cesium hafnium tin iodide Cs4HfSnI12 (R-3m)
functional: PBEsol
remark: doubtful: it includes the strain energy of another functional's geometry
energy of formation: -1.3 eV per atom

hafnium zirconium sulfide HfZr3S8 (P-43m)
functional: PBEsol
energy of formation: -1.4 eV per atom

calcium zirconium oxide Ca3Zr2O7 (I4/mmm)
functional: PBE
energy of formation: -3.1 eV per atom

SnZrS2Se2 (P2/m)
functional: LDA
remark: doubtful: it includes the strain energy of another functional's geometry
energy of formation: -0.9 eV per atom

B2NP (P-4m2)
functional: PBEsol
energy of formation: -0.4 eV per atom

SnGeSi6 (P-42m)
functional: PBEsol
energy of formation: 0.1 eV per atom

NiRu intermetallic (P4/mmm)
functional: PBE
energy of formation: 0.2 eV per atom

Cd5S2Se2Te (Imm2)
functional: PBE
remark: doubtful: it includes the strain energy of another functional's geometry
energy of formation: -0.6 eV per atom

TiCoAl2 intermetallic (R3m)
functional: PET-OMat-S (machine-learned potential)
energy of formation: -0.1 eV per atom

YNiGa3 (Cmmm)
functional: PBEsol
energy of formation: -0.5 eV per atom

NbNiAl2 intermetallic (I-4m2)
functional: r²SCAN
energy of formation: -0.3 eV per atom

HfSnS4, sheet
functional: optB88-vdW
remark: doubtful: it includes the strain energy of another functional's geometry
energy of formation: -1.1 eV per atom

Ge5SSe2Te2 (P1)
functional: SevenNet-l3i5 (machine-learned potential)
energy of formation: -0.2 eV per atom

Pb2OFCl (Cmme)
functional: SevenNet-l3i5 (machine-learned potential)
energy of formation: -1.6 eV per atom

SnGeSbGaTe5 (P3m1)
functional: r2SCAN+rVV10
remark: doubtful: it includes the strain energy of another functional's geometry
energy of formation: -0.1 eV per atom

GeSi7 (R3m)
functional: r2SCAN+SOC
remark: doubtful: it includes the strain energy of another functional's geometry
energy of formation: 0.0 eV per atom

RuIrCo2 (P4/mmm)
functional: PBEsol
energy of formation: 0.1 eV per atom

AuCu2AsSe4 (P-42m)
functional: PBE
energy of formation: -0.1 eV per atom

zinc-blende SnGe
functional: LDA
remark: doubtful: it includes the strain energy of another functional's geometry
energy of formation: 0.0 eV per atom

Zr3Ag3Sn2 intermetallic (P4mm)
functional: LDA
energy of formation: -0.3 eV per atom

magnesium lanthanum titanium oxide MgLa2TiO6 (P4/mmm)
functional: r²SCAN
energy of formation: -3.5 eV per atom

CsKWF6 (F-43m)
functional: PW91
remark: doubtful: it includes the strain energy of another functional's geometry
energy of formation: -2.5 eV per atom

molybdenum titanium carbide MoTiC2 (P-3m1)
functional: LDA
energy of formation: -0.2 eV per atom

Pt3Cd7 intermetallic (Im-3m)
functional: r²SCAN
energy of formation: -0.2 eV per atom